Formula  Space group  Case  Functional  Result
HfSnS4  C2/m  119Sn Mössbauer spectrum  r²SCAN+rVV10  δ(Sn) relative to CaSnO3 or SnO2 1.07 mm/s; ΔE_Q(Sn) -0.39 mm/s; EFG V_zz (Sn) 4.75 ×10²¹ V/m²; Sn-site field-gradient asymmetry parameter 0.10
Y6SnSe5  C2/m  119Sn Mössbauer spectrum  r²SCAN+rVV10  δ(Sn) relative to CaSnO3 or SnO2 1.86 mm/s; ΔE_Q(Sn) -0.01 mm/s
Sc6Sn2CO  Fm-3m  119Sn Mössbauer spectrum  DFT-r2SCAN  δ(Sn) relative to CaSnO3 or SnO2 1.57 mm/s; ΔE_Q(Sn) 0.00 mm/s
PbSnPoSe  R3m  119Sn Mössbauer spectrum  r²SCAN+rVV10  δ(Sn) relative to CaSnO3 or SnO2 3.58 mm/s; ΔE_Q(Sn) 0.05 mm/s; EFG V_zz (Sn) -0.65 ×10²¹ V/m²; Sn-site field-gradient asymmetry parameter 0.00
Pd8SnAs2  C2/m  119Sn Mössbauer spectrum  DFT-r2SCAN  δ(Sn) relative to CaSnO3 or SnO2 1.54 mm/s; ΔE_Q(Sn) -0.75 mm/s; EFG V_zz (Sn) 9.00 ×10²¹ V/m²; Sn-site field-gradient asymmetry parameter 0.16
Rb2Cd3SnP4  Cm  119Sn Mössbauer spectrum  r²SCAN+rVV10  δ(Sn) relative to CaSnO3 or SnO2 1.69 mm/s; ΔE_Q(Sn) 0.66 mm/s; EFG V_zz (Sn) -7.24 ×10²¹ V/m²; Sn-site field-gradient asymmetry parameter 0.76
BaPdAuGaSn  P4/nmm  119Sn Mössbauer spectrum  DFT-r2SCAN  δ(Sn) relative to CaSnO3 or SnO2 2.26 mm/s; ΔE_Q(Sn) 1.18 mm/s; EFG V_zz (Sn) -14.2 ×10²¹ V/m²; Sn-site field-gradient asymmetry parameter 0.00
Y3Ni8Sn  R3m  119Sn Mössbauer spectrum  DFT-r2SCAN  δ(Sn) relative to CaSnO3 or SnO2 1.78 mm/s; ΔE_Q(Sn) -0.05 mm/s; EFG V_zz (Sn) 0.66 ×10²¹ V/m²; Sn-site field-gradient asymmetry parameter 0.00
SrAu2Ga2Sn  P-3m1  119Sn Mössbauer spectrum  DFT-r2SCAN  δ(Sn) relative to CaSnO3 or SnO2 2.45 mm/s
Au6SnSb  I4/mmm  119Sn Mössbauer spectrum  DFT-r2SCAN  δ(Sn) relative to CaSnO3 or SnO2 2.46 mm/s; ΔE_Q(Sn) 1.31 mm/s; EFG V_zz (Sn) -15.8 ×10²¹ V/m²; Sn-site field-gradient asymmetry parameter 0.01
ZnSnO3  R-3c  119Sn Mössbauer spectrum  DFT-r2SCAN  δ(Sn) relative to CaSnO3 or SnO2 0.06 mm/s; ΔE_Q(Sn) 0.03 mm/s; EFG V_zz (Sn) -0.36 ×10²¹ V/m²; Sn-site field-gradient asymmetry parameter 0.00
AcSnRuO6  P-31c  119Sn Mössbauer spectrum  DFT-r2SCAN  δ(Sn) relative to CaSnO3 or SnO2 0.26 mm/s; ΔE_Q(Sn) -0.34 mm/s; EFG V_zz (Sn) 4.05 ×10²¹ V/m²; Sn-site field-gradient asymmetry parameter 0.06
Y3Zn3Sn2  Cmcm  119Sn Mössbauer spectrum  DFT-r2SCAN  δ(Sn) relative to CaSnO3 or SnO2 1.73 mm/s; ΔE_Q(Sn) -0.59 mm/s; EFG V_zz (Sn) 7.07 ×10²¹ V/m²; Sn-site field-gradient asymmetry parameter 0.20
Sn3Bi4  P-43m  119Sn Mössbauer spectrum  r²SCAN+rVV10  δ(Sn) relative to CaSnO3 or SnO2 2.14 mm/s; ΔE_Q(Sn) -0.17 mm/s; EFG V_zz (Sn) 2.10 ×10²¹ V/m²; Sn-site field-gradient asymmetry parameter 0.00
SnGeAsP  P3m1  119Sn Mössbauer spectrum  r²SCAN+rVV10  δ(Sn) relative to CaSnO3 or SnO2 1.86 mm/s; ΔE_Q(Sn) 0.05 mm/s; EFG V_zz (Sn) -0.60 ×10²¹ V/m²; Sn-site field-gradient asymmetry parameter 0.00
BaAu2SnSe4  I222  119Sn Mössbauer spectrum  r²SCAN+rVV10  δ(Sn) relative to CaSnO3 or SnO2 1.70 mm/s; ΔE_Q(Sn) -0.12 mm/s; EFG V_zz (Sn) 1.39 ×10²¹ V/m²; Sn-site field-gradient asymmetry parameter 0.13
Y5Sn3P  P6_3/mcm  119Sn Mössbauer spectrum  DFT-r2SCAN  δ(Sn) relative to CaSnO3 or SnO2 1.83 mm/s; ΔE_Q(Sn) -0.94 mm/s; EFG V_zz (Sn) 11.3 ×10²¹ V/m²; Sn-site field-gradient asymmetry parameter 0.04
Ba3SnO  Imma  119Sn Mössbauer spectrum  r²SCAN+rVV10  δ(Sn) relative to CaSnO3 or SnO2 1.83 mm/s; ΔE_Q(Sn) 0.01 mm/s; EFG V_zz (Sn) -0.124 ×10²¹ V/m²; Sn-site field-gradient asymmetry parameter 0.76
ScRhIrSn  I-4m2  119Sn Mössbauer spectrum  DFT-r2SCAN  δ(Sn) relative to CaSnO3 or SnO2 1.30 mm/s; ΔE_Q(Sn) -0.06 mm/s; EFG V_zz (Sn) 0.75 ×10²¹ V/m²; Sn-site field-gradient asymmetry parameter 0.00
Mg6Ga3Sn  P21/c  119Sn Mössbauer spectrum  DFT-r2SCAN  δ(Sn) relative to CaSnO3 or SnO2 2.04 mm/s; ΔE_Q(Sn) -1.44 mm/s; EFG V_zz (Sn) 17.2 ×10²¹ V/m²; Sn-site field-gradient asymmetry parameter 0.29
TiSnS2  R-3m  119Sn Mössbauer spectrum  DFT-r2SCAN  δ(Sn) relative to CaSnO3 or SnO2 3.08 mm/s; ΔE_Q(Sn) -1.29 mm/s; EFG V_zz (Sn) 15.5 ×10²¹ V/m²; Sn-site field-gradient asymmetry parameter 0.00
Ag2SnTe2Se  Cmc21  119Sn Mössbauer spectrum  r²SCAN+rVV10  δ(Sn) relative to CaSnO3 or SnO2 1.95 mm/s; ΔE_Q(Sn) 1.10 mm/s; EFG V_zz (Sn) -12.6 ×10²¹ V/m²; Sn-site field-gradient asymmetry parameter 0.57
Fr2SnSeS2  C2/m  119Sn Mössbauer spectrum  r²SCAN+rVV10  δ(Sn) relative to CaSnO3 or SnO2 1.37 mm/s; ΔE_Q(Sn) 1.31 mm/s; EFG V_zz (Sn) -14.1 ×10²¹ V/m²; Sn-site field-gradient asymmetry parameter 0.89
Ca4InSnN2  Amm2  119Sn Mössbauer spectrum  DFT-r2SCAN  δ(Sn) relative to CaSnO3 or SnO2 2.19 mm/s; ΔE_Q(Sn) -1.44 mm/s; EFG V_zz (Sn) 17.3 ×10²¹ V/m²; Sn-site field-gradient asymmetry parameter 0.12